GeSbSe3 (R-3) by mTASK → mean electron mass 0.17 electron masses
Sc5AlN6 (Cmmm) by r2SCAN+D3(BJ)-ATM → mean electron mass 0.26 electron masses
Cd4SSeTe2 (P3m1) by rSCAN → mean electron mass 0.10 electron masses
Ca4SeTe3 (R3m) by PBEsol → mean electron mass 0.30 electron masses
HRhS2 (Pmn2_1) by vdW-DF-cx → mean electron mass 0.30 electron masses
Ba4Se2BrCl3 (Cm) by PBEsol (remark: doubtful) → mean electron mass 0.60 electron masses
Ca4PBiBr2 (P2/m) by r2SCAN+SOC (remark: doubtful) → mean electron mass 0.40 electron masses
K2CaCdSb2 (P-4m2) by PBEsol → mean electron mass 0.11 electron masses